First-principles data

Q: What does HSE06 ΔSCF on r2SCAN+rVV10 geometries give for a Hf atom (in C8H19HfO3; bonded to 3 O, and to 2 O of the surface) of the adsorbed product of the step O-Hf(OtBu)3* + H2O → O-Hf(OH)(OtBu)2* + tBuOH (earlier: Hf(OtBu)4 binds at O-H and loses OtBu as tBuOH) on hydroxylated m-HfO2(-111) slab with 2.3 singly coordinated and 2.3 bridge-bonded OH groups per nm² of surface (adsorbed at an areal density of 0.76/nm²) (remark: its lab check passed, but had no case like this; the product may have lower forms; less sure for a transition metal in a compound)?
A: The Hf 4f7/2 BE shift from the substrate signal is 0.07 eV.